We ran ωB97M-V//ωB97X-D3(BJ) on the splitting of a free ZrF2(NH2) molecule into neutral ZrF(NH2) and F fragments (remark: not checked against measurements; a ground state's spin is unsure) and found that its bond dissociation energy at 0 K is 7.04 eV. We ran PBE0-D3(BJ)//ωB97X-D3(BJ) on the gas-phase dissociation SbFBr2 → SbFBr + Br (remark: not checked against measurements) and found that its bond dissociation energy at 0 K is 2.91 eV. When the loss of NH2 from V(NH2)4 to give V(NH2)3 in the gas phase is calculated with r²SCAN-D4//ωB97X-D3(BJ) (remark: not checked against measurements), the bond dissociation energy at 0 K is 3.41 eV. When the splitting of a free BH2(CF3) molecule into neutral BH(CF3) and H fragments is calculated with r²SCAN-D4//ωB97X-D3(BJ) (remark: not checked against measurements), the bond dissociation energy at 0 K is 4.35 eV. When the gas-phase dissociation InMe2(AsH3) → InMe(AsH3) + CH3 is calculated with r²SCAN-D4//ωB97X-D3(BJ) (remark: not checked against measurements), the bond dissociation energy at 0 K is 1.14 eV. We ran B2GP-PLYP-D3(BJ)//ωB97X-D3(BJ) on the gas-phase dissociation ZnEt(OEt) → ZnEt + OEt (remark: not checked against measurements; a structure keeps a stray imaginary mode) and found that its bond dissociation energy at 0 K is 3.68 eV. We ran r²SCAN-D4//ωB97X-D3(BJ) on the gas-phase dissociation ZrCl2(NMe2)2 → ZrCl(NMe2)2 + Cl (remark: not checked against measurements) and found that its bond dissociation energy at 0 K is 5.20 eV. When the gas-phase dissociation Ru(allyl)Br(CO)3 → Ru(allyl)Br(CO)2 + CO is calculated with ωB97M-V//ωB97X-D3(BJ) (remark: not checked against measurements), the bond dissociation energy at 0 K is 1.43 eV. When the gas-phase dissociation InHEt → InEt + H is calculated with CCSD(T)//ωB97X-D3(BJ) (remark: not checked against measurements), the bond dissociation energy at 0 K is 1.38 eV. We ran CCSD(T)//ωB97X-D3(BJ) on the gas-phase dissociation ZrEtCl2 → ZrCl2 + C2H5 (remark: not checked against measurements) and found that its bond dissociation energy at 0 K is 3.03 eV. When the gas-phase dissociation GeMe3(NH2) → GeMe2(NH2) + CH3 is calculated with CCSD(T)//ωB97X-D3(BJ) (remark: not checked against measurements), the bond dissociation energy at 0 K is 3.38 eV. When the splitting of a free AsH(OH) molecule into neutral As(OH) and H fragments is calculated with B2GP-PLYP-D3(BJ)//ωB97X-D3(BJ) (remark: not checked against measurements), the bond dissociation energy at 0 K is 2.73 eV. We ran B2GP-PLYP-D3(BJ)//ωB97X-D3(BJ) on the gas-phase dissociation GeH3(NEtMe) → GeH3 + NEtMe (remark: not checked against measurements) and found that its bond dissociation energy at 0 K is 3.03 eV. When the loss of NSi2H6 from ZnCl(NSi2H6) to give ZnCl in the gas phase is calculated with CCSD(T)//ωB97X-D3(BJ) (remark: not checked against measurements), the bond dissociation energy at 0 K is 4.14 eV. We ran r²SCAN-D4//ωB97X-D3(BJ) on the gas-phase dissociation Zr(OEt)4 → Zr(OEt)3 + OEt (remark: not checked against measurements; a structure keeps a stray imaginary mode) and found that its bond dissociation energy at 0 K is 4.58 eV. We ran CCSD(T)//ωB97X-D3(BJ) on the gas-phase dissociation n-C4H10 → C2H5 + C2H5 (parent molecule: butane) (remark: not checked against measurements) and found that its bond dissociation energy at 0 K is 3.70 eV.